{"compound": "ordered Mg₀.₂Hg₀.₂Zn₀.₆S", "space_group": "Cm", "system": "neutral missing zinc atom (v_Zn) (site 2 of 3), relative to the pure elements, supercell of 30 atoms", "method": "vdW-DF-C09", "remark": "doubtful: it includes the strain energy of another functional's geometry", "formation energy E_f [eV]": 4.32}
{"compound": "PtBa₂H₆", "space_group": "Cmce", "system": "(110) surface, d_slab = 8.2 Å", "method": "PBE", "remark": "doubtful: it includes the strain energy of another functional's geometry", "surface energy [J/m^2]": 0.47}
{"compound": "BiSc3Se2TeS3", "system": "sheet", "method": "LDA", "remark": "doubtful", "electron affinity (EA) [eV]": 5.33}
{"compound": "CdPd₆Li", "space_group": "P4/mmm", "method": "PET-OMat-S (machine-learned potential)", "volume per atom [Å³/atom]": 15.5}
{"compound": "MgCdCo4O8", "space_group": "F-43m", "method": "PBE", "density [g/cc]": 5.789, "average nearest-neighbor distance [angstrom]": 1.950, "cell parameter a [angstrom]": 8.312, "average distance between Cd and its 4 nearest neighbours [angstrom]": 2.105, "average distance between Mg and its 4 nearest neighbours [angstrom]": 2.017}
{"compound": "ordered Ga₀.₇₅Al₀.₂₅Sb", "space_group": "Cm", "method": "PBE", "remark": "doubtful: it includes the strain energy of another functional's geometry", "ΔH_f [eV atom⁻¹]": -0.16}
{"compound": "actinium", "system": "slab cut parallel to the (110) plane, ≈10 Å thick, Ac → Pb substitution at the outermost Ac sites", "method": "rev-vdW-DF2", "work function [eV]": 4.39}
{"compound": "ordered CdS₀.₂Se₀.₈", "space_group": "R3m", "system": "(11-20) surface, d_slab = 8.7 Å", "method": "RPBE", "calculated minimum direct energy gap [eV]": 1.671}
{"compound": "PbMgO2", "space_group": "P4/nmm", "system": "(100) surface, 8.0 Å film", "method": "PBE", "surface energy [J/m^2]": 0.73}
{"compound": "MoW₂SiGe₅", "space_group": "C2", "system": "(001) surface, d_slab = 13.5 Å", "method": "PBE0", "calculated bandgap [eV]": 0.00}
{"compound": "cobalt distannide", "system": "slab cut parallel to the (101) plane, ≈8 Å thick, Sn → Si substitution at the outermost Sn sites", "method": "LDA", "work function [eV]": 4.77}
{"compound": "ordered Hf₀.₅Ti₀.₅S₂", "space_group": "Cmmm", "system": "(010) surface, d_slab = 4.2 Å", "method": "rSCAN", "work function [eV]": 6.16}
{"compound": "MgNi2O3", "space_group": "P-3m1", "system": "(10-10) surface, 5.1 Å film", "method": "PBEsol", "remark": "doubtful", "calculated bandgap [eV]": 0.00}
{"compound": "ordered Al₁.₅In₀.₅S₃", "space_group": "R3", "method": "PBEsol", "density [g/cc]": 3.542, "average nearest-neighbor distance [angstrom]": 2.397, "cell parameter a [angstrom]": 6.160, "unit cell dimension c [angstrom]": 16.61, "average distance between Al and its 6 nearest neighbours [angstrom]": 2.421, "average distance between In and its 6 nearest neighbours [angstrom]": 2.604}
{"compound": "Co₂CaAs₂", "space_group": "I4/mmm", "system": "(101) surface, d_slab = 3.7 Å", "method": "PBE", "surface energy [J/m^2]": 0.94}
{"compound": "ordered Ge₀.₂₅Si₀.₇₅", "space_group": "Pmma", "system": "(110) surface, 6.9-Å-thick slab passivated with hydrogen", "method": "SCAN", "calculated bandgap [eV]": 2.11}